Computed values

When Sr₂Au₃Ag [Cm, monoclinic] is calculated with MACE-MPA-0 (machine-learned potential) (remark: without LO-TO splitting), the maximum zone-center phonon frequency (no LO-TO splitting) is 127 cm-1.